* monoclinic TlAgBe2Cl6 (space group C2/c): r2SCAN mean Tl Bader volume 30.5 Å³, mean Ag Bader volume 20.1 Å³, mean Be Bader volume 1.9 Å³, mean Cl Bader volume 29.6 Å³
* monoclinic Y6AsP5 (space group C2/m): r2SCAN elastic stiffness C44 74.8 GPa, elastic stiffness C55 74.5 GPa, elastic stiffness C66 62.4 GPa, elastic stiffness C15 -17.1 GPa, elastic stiffness C25 17.1 GPa, elastic stiffness C35 0.0 GPa